Calculated properties

* InGaZnO₄ quenched into the amorphous state at 270 K ps⁻¹, O atom (of a hydroxyl; neighbours Ga at 2.02 Å (which has 5 O), Zn at 2.07 Å (5 O), In at 2.23 Å (5 O); H at 0.974 Å; 0.97 Å from the defect) at interstitial H (charge +1; as a hydroxyl; nearest metals Zn at 2.6 Å, Ga at 2.7 Å, In at 2.7 Å, Zn at 2.7 Å and Zn at 2.8 Å): LAK with a full core hole on r2SCAN geometries (remark: such values missed their lab check; a learned potential made the glass) shift of the onset of the O K-edge absorption (relative to the same atom without the defect) 1.94 eV, shift of the centroid of the O K-edge absorption (relative to the same atom without the defect) 1.26 eV